Computed values

When Si-Si bond cleavage in Si(SiH3)F2-SiH3 (a cluster model of silicon) by OH⁻ in aqueous solution (3 further explicit waters, etchant at 1 mol/L, associative path) is calculated with B3LYP-D4/C-PCM (remark: this method missed its lab check), the ΔG(lower → upper point) at T = 25 °C using the barrier-determining pair from ωB97M-V is 53.2 kJ/mol.
We ran scalar-relativistic Hartree-Fock on an isolated neutral Ca–La atom pair (lowest electronic state found, head-on collision, by centre-of-mass energy) (remark: not checked against measurements) and found that its distance of closest approach r_0 at E = 1 eV is 2.711 Å, its distance of closest approach r_0 at E = 3 eV is 2.313 Å, its distance of closest approach r_0 at E = 10 eV is 1.902 Å, its distance of closest approach r_0 at E = 30 eV is 1.544 Å, its distance of closest approach r_0 at E = 100 eV is 1.171 Å and its distance of closest approach r_0 at E = 300 eV is 0.880 Å.
We ran HSE06 (partly with r²SCAN force constants) + T-matrix and Boltzmann transport on Ge incorporated on the B sublattice (Ge_B) in c-boron phosphide (charge +1, no free-carrier scattering, 1e20 defects/cm³) (remark: the same calculation in r2SCAN missed its lab check on dopants that give free carriers; from a small supercell, whose images affect the defect strongly) and found that its mean defect scattering rate of 1.5 THz phonons is 0.16 ns⁻¹, its mean defect scattering rate of 2 THz phonons is 0.59 ns⁻¹, its mean defect scattering rate of 3 THz phonons is 4.9 ns⁻¹, its mean defect scattering rate of 4 THz phonons is 44 ns⁻¹, its mean defect scattering rate of 6 THz phonons is 140 ns⁻¹ and its mean defect scattering rate of 8 THz phonons is 99 ns⁻¹.
When an ordered alloy with carbon at a site fraction x = 1/8 on the silicon sublattice of silicon [Fd-3m] (neutral Si7C cell of symmetry P-43m, in tension along [111], other stresses relaxed) is calculated with DFT (r2SCAN), the true stress at 12.5% tensile strain is 18.8 GPa, the true stress at 13.1% tensile strain is 18.6 GPa, the true stress at 13.8% tensile strain is 18.2 GPa and the true stress at 15% tensile strain is 16.6 GPa.
We ran r²SCAN+rVV10//rev-vdW-DF2 on an adsorbate layer of (CH3)3CN on Mo3Si(110) with Si termination (1.35 nm² cell) (remark: not checked against measurements; the surface itself rearranges; a forced packing, past saturation; may be far too high, as forms that rebuild the surface were set aside) and found that its adlayer energy of formation normalized per adsorbate, 5.9 adsorbates per nm², reference gases CH4, NH3 and H2 is 4.89 eV.
We ran DFT (r2SCAN) on Si incorporated on the Mg sublattice (Si_Mg) in rutile magnesium fluoride [P42/mnm] and found that its Bader charge on Si for defect charge state q = +2 is 3.43 e and its Bader charge on Si for defect charge state q = 0 is 1.70 e.
When the gas-phase dissociative ionization e⁻ + Si(NMe2)(OMe)3 → Si(OMe)3⁺ + NMe2 + 2 e⁻ is calculated with r²SCAN-D4//ωB97X-D3(BJ) (remark: not checked against measurements), the thermochemical threshold E_th(0 K) is 10.21 eV.
When the gas-phase dissociative electron attachment e⁻ + i-C3F7OCH3 → CH3OC(CF3)2 + F⁻ (parent molecule: heptafluoroisopropyl methyl ether) is calculated with ωB97M-V//ωB97X-D3(BJ) (remark: not checked against measurements), the thermochemical threshold E_th(0 K) is 1.39 eV.
We ran transition-state theory on rev-vdW-DF2//r²SCAN+rVV10 (no better than guessing on published processes) on the initial uptake of (2,4-dimethylpentadienyl)(ethylcyclopentadienyl)ruthenium after the inhibitor ethanol (100 Pa; a layer with a one-molecule gap in each cell wherever it stays) on bare TiN(100) surface relative to an amorphous Si3N4 surface with NH2 and NH densities of 4.3 and 4.3 nm⁻² (precursor at 10 Pa) (remark: this method missed its lab check on sticking probabilities; first steps on ideal surfaces, not a film's selectivity; one patch of a glass that a learned potential made; the slab has a lower form; this approach missed its lab check on selectivity; uptake on Si3N4 is rough; uptake on TiN(100) is rough) and found that its log10 of the uptake rate ratio, TiN(100) versus Si3N4, 250 °C is -29.7 and its log10 of the uptake rate ratio, TiN(100) versus Si3N4, 350 °C is -25.9.
When initially bare β-Si3N4(10-10), after adsorbing 1.5 HF per nm² (1.32 nm² cell) is calculated with r²SCAN+rVV10 (remark: a rebuilt layer, which a real surface needn't reach), the mean net atomic charge (Bader) of added F with 1 Si neighbours is -0.87 e and the mean F-Si bond length for added F bonded to 1 Si is 1.582 Å.
We ran rev-vdW-DF2//r²SCAN+rVV10 on the reaction [C6H6N]* + Ru(PhEt)(Et-chd) → [C6H6N]Ru(PhEt)* + Et-chd (Ru(PhEt)(Et-chd) = (1-ethyl-1,4-cyclohexadiene)(ethylbenzene)ruthenium) at a full inhibitor layer of aniline (bound by aniline → C6H6N* + ½ H2; 1.9 per nm²), less one molecule per cell, on bare Ru(0001) (1.57 nm² cell) (remark: not checked against measurements; a spectator ligand has slipped on or left its metal) and found that its reaction energy with the products still adsorbed, referenced to the separated reactants is -1.60 eV.
We ran DFT (r2SCAN) on BaPtCd2 [Cmcm] (r2SCAN structure, axes a < c < b) and found that its ballistic-limit conductance per cross-sectional area, current crossing the (111) plane is 0.420 ×10¹⁵ S/m².
When MoCl5 adsorbed on a full inhibitor layer of p-toluidine (bound by toluidine → C7H8N* + ½ H2; 2.0 per nm²), less one molecule per cell, on W(110) (clean surface) (1.48 nm² cell) is calculated with transition-state theory on optB88-vdW//r²SCAN+rVV10 (remark: not checked against measurements; with estimated vibrations), the Arrhenius parameter E_a of molecular desorption at 400 °C is 6.95 eV, the log10 of the molecular desorption rate constant in s⁻¹ at 250 °C is -48.3, the log10 of the molecular desorption rate constant in s⁻¹ at 400 °C is -33.4 and the log10 of the molecular desorption rate constant in s⁻¹ at 550 °C is -23.9.
When zincblende GaN with 41.7% Gd cation substitution (stress-free, one quasi-random Ga28Gd20N48 cell) is calculated with DFT (r2SCAN) (remark: not checked against measurements), the relative energy with respect to the wurtzite phase is 70.1 meV per formula unit.
We ran DFT (r2SCAN) on wz-Al0.75Sc0.25N with Zr and compensating vacancies on 6.25% and 2.08% of the cation lattice sites, respectively ((0001) film at +1% biaxial strain, one quasi-random Al32Sc12Zr3N48 cell, single domain) (remark: the same calculation in r2SCAN+rVV10 missed its lab check) and found that its d33,f (clamped film, out-of-plane) is 14.11 pm/V.
When the gas-phase ion-pair formation e⁻ + CuCl(thf) → CuCl⁻ + THF⁺ + e⁻ (thf: tetrahydrofuran) is calculated with r²SCAN-D4//ωB97X-D3(BJ) (remark: not checked against measurements), the thermochemical threshold E_th(0 K) is 8.96 eV.